{"formula": "ZnCdMg2Se4", "sg": "P3m1", "xc": "r2SCAN", "lowest optical phonon at the zone centre (negative if imaginary) [cm⁻¹]": 32.00, "mean lattice thermal conductivity at 300 K [W/(m K)]": 6.628, "lattice thermal conductivity across the c axis at 300 K [W/(m K)]": 7.617, "lattice thermal conductivity along the c axis at 300 K [W/(m K)]": 4.649, "mean lattice thermal conductivity at 300 K with a single isotope of each element [W/(m K)]": 6.904}
{"formula": "TaScO4", "sg": "C2/c", "xc": "M08-SO", "calculated smallest direct gap [eV]": 8.816}
{"formula": "HfZr4S3Se7", "sg": "P3m1", "case": "+2% uniaxial strain along [11-20]", "xc": "PBEsol0", "calculated smallest direct gap [eV]": 2.105}
{"formula": "Ga2S3", "sg": "R-3c", "case": "at the lattice parameters of In2S3", "xc": "rSCAN", "density of states within about 0.2 eV of the Fermi level [states/eV per atom]": 0.159}
{"formula": "SnSiGe2", "sg": "P-4m2", "case": "-2.25% biaxial strain in the (001) plane, other dimensions held", "xc": "PET-OMat-S (machine-learned potential)", "energy relative to the unstrained cell [meV/atom]": 10.91, "mean in-plane stress, positive in tension [GPa]": -3.160}
{"formula": "Sc3H2FBr3I3", "sg": "Cm", "xc": "HSE06+D3(BJ)", "calculated band gap [eV]": 3.20}
{"formula": "SbAsTeSe2", "sg": "Cm", "xc": "rVV10", "volume [Å³ per atom]": 29.0}
{"formula": "Zr2MoCN", "sg": "C2", "xc": "HSE12s", "calculated band gap [eV]": 0.00}
{"formula": "SrLuAgSe3", "sg": "Cmcm", "xc": "SevenNet-0 (machine-learned potential)", "shear modulus (Hill average) [GPa]": 11.34, "Young's modulus (Hill average) [GPa]": 31.42, "Poisson's ratio (Hill average)": 0.385, "longitudinal speed of sound in a polycrystal [km/s]": 3.027, "transverse speed of sound in a polycrystal [km/s]": 1.309, "elastic Debye temperature [K]": 149.8}
{"formula": "Lu2OSeF2", "sg": "R-3m", "case": "(11-20)-plane biaxial strain: -2%", "xc": "PBEsol", "remark": "without LO-TO splitting", "highest zone-center phonon [cm⁻¹]": 549}
{"formula": "MoRu7", "sg": "P-6m2", "xc": "BEEF-vdW", "density of states within about 0.2 eV of the Fermi level [states/eV per atom]": 0.950}
{"formula": "AuScSr2O6", "sg": "Fm-3m", "xc": "r2SCAN+D3(BJ)", "static dielectric constant": 26.1}